Calculated properties

* O vacancy near the interface of amorphous Al$_{2}$O$_{3}$ on single-layer MoS$_{2}$, 3.7 Å into the amorphous Al2O3 from interface 1, total charge 0, reaction: the O vacancy + H2 → 2 H on its cations: HSE06+D3(BJ) (remark: one path at one site in one model; an end point may not be fully relaxed; may include a change elsewhere in the stack; not checked against measurements) energy of the final state relative to the neutral site alone and H2 in the gas -0.43 eV